We ran DFT-PBEsol on HfTiN (P4/nmm, #129) and found that its lowest optical-branch frequency at the BZ center (negative for an imaginary mode) is 128.7 1/cm.